First-principles data

According to HSE06, the (110) surface of MgRhCuSn in F-43m (11.1 Å film) has a calculated band gap Eg of 0.00 eV.

At the HSE06 level, Co5Ag3 in #65 shows a calculated band gap Eg of 0.00 eV.

At the BEEF-vdW level, a film, in (010) orientation, of Y3Si (thickness of about 14 Å, with substitution of the outermost Y by Sc) shows a calculated band gap Eg of 0.00 eV.

According to HSE12s, HfCoNiIn in #216 has a calculated band gap Eg of 0.00 eV.

At the HSE06 level, IrBiS in P213 shows a calculated band gap Eg of 1.47 eV.

According to HSE06, the (110) surface of Ag7Cu3 in P4mm (8.0 Å film) has a calculated band gap Eg of 0.00 eV.

At the r2SCAN level, MnNi2Cu (100) in #139 (3.6 Å thick layer) shows a calculated band gap Eg of 0.00 eV.

At the HSE06@PBE level, an isolated sheet of HfZrSSe3 in #8 (3L) shows a calculated band gap Eg of 1.31 eV.

According to LDA, the (10-11) surface of Mg2YAs2 in P-3m1 (13.1 Å film) has a calculated band gap Eg of 0.00 eV.

According to HSE06+D3(BJ), an isolated sheet of VNi2Te3 in #11 (2L) has a calculated band gap Eg of 0.00 eV.

At the PBEsol level, Ba2TiSnO6 in Fm-3m shows a calculated band gap Eg of 2.96 eV.

According to N12-SX, BeCd4SSe4 in #160 has a calculated band gap Eg of 1.83 eV.

According to HISS, InAl2B2As5 (11-20) in #160 (7.6 Å thick layer) has a calculated band gap Eg of 1.71 eV.

According to N12, In3Ga5Se4S4 in Pm has a calculated band gap Eg of 1.04 eV.

According to HISS, a film, in (010) orientation, of AuSn4 (thickness of about 12 Å, with substitution of the outermost Sn by Sb) has a calculated band gap Eg of 0.00 eV.

At the r2SCAN level, Mn2Bi3 in R-3c shows a calculated band gap Eg of 0.00 eV.

In the lab, bulk SnO2 (phase not stated) shows a band gap of 3.5 eV (before swift heavy ion irradiation). According to HSE06, the (001) surface of SnO2 in Pnma (11.3 Å film) has a calculated band gap Eg of 3.12 eV.

According to r2SCAN, Sc2Ir6B (111) in #225 (4.6 Å thick layer) has a calculated band gap Eg of 0.00 eV.

According to MS0, Y3Sn7 in Cmmm has a calculated band gap Eg of 0.00 eV.

At the PBEsol level, ThCr2Si2-type RbCo2Se2 (100) (7.6 Å thick layer) shows a calculated band gap Eg of 0.00 eV.

According to WC, Rb2RuCl5Br (100) in #107 (7.0 Å thick layer) has a calculated band gap Eg of 0.00 eV.

According to HSE12s, Ti2Ru3Ga (110) in #123 (8.6 Å thick layer) has a calculated band gap Eg of 0.00 eV.

At the r2SCAN level, NbMnNiGa in #216 shows a calculated band gap Eg of 0.00 eV.

According to HSE06, a film, in (10-10) orientation, of La2PdAl6 (approximately 10 Å thick, indexed in the ordered unit cell, with Zn on the outermost Al sites) has a calculated band gap Eg of 0.00 eV.